Calculated properties

Formula	Symmetry	Method	Result
Si2H5Cl3	P-1, triclinic	r²SCAN+D4	formation energy from the elements -0.57 eV atom⁻¹
LiGa2BrCl6	Fdd2, orthorhombic	TASK	calculated TASK lowest direct band gap minus fundamental band gap 0.00 eV
RuIn3 intermetallic	P4_2/mnm, tetragonal	DFT-r2SCAN	formation energy from the elements -0.24 eV atom⁻¹
Li7P5	R3m	LAK	calculated energy gap 0.75 eV
chromium vanadium oxide (Cr2VO6)	Pna2_1, orthorhombic	r²SCAN+U	formation energy with respect to competing phases 29 meV per atom
nickel niobium selenide (NiNbSe3)	C2/m, monoclinic	DFT (LDA)	ρ 6.44 g/cc; DOS at the Fermi level 0.63 per eV per atom
TiRuOsSi	F-43m	DFT-HSE06	calculated energy gap 0.73 eV
barium nickel oxide (BaNi2O2)	I4_1/amd, tetragonal	a test of r²SCAN's magnetic order (no splitting calculated)	mean AM spin splitting at the HSE06 level 0.000 eV
silver indium tin sulfide (AgInSn2S6)	C2/c, monoclinic	DFT-r2SCAN	volume per atom 23.3 Å3/atom
lithium aluminum oxide (LiAlO2)	P6_3mc, hexagonal	DFT-r2SCAN	high-frequency dielectric constant ε∞ (r2SCAN) 2.89
LuOs2 intermetallic	P6_3/mmc, hexagonal	DFT-r2SCAN	ρ 17.79 g/cc; formation energy with respect to competing phases -252 meV per atom; atomisation energy per atom 7.26 eV atom⁻¹; DOS at the Fermi level 0.99 per eV per atom
strontium copper oxide (SrCu3O4)	P4/mmm, tetragonal	DFT-r2SCAN	formation energy from the elements -1.32 eV atom⁻¹
Rb2CuNiF6	C2	r²SCAN+U	maximum local magnetic moment 1.72 μB; μ0M 0.00 T; ferromagnetic stabilization energy relative to the lowest competing magnetic order -51.4 meV per magnetic atom
CsTiBr3	Cmcm	r²SCAN+rVV10	calculated direct band gap 0.91 eV
sodium bismuth oxide (Na5Bi3O10)	C2/m, monoclinic	DFT-r2SCAN	calculated energy gap 0.95 eV
silver iron oxide (Ag2FeO4)	Pnma, orthorhombic	r²SCAN+U	formation energy from the elements -0.54 eV atom⁻¹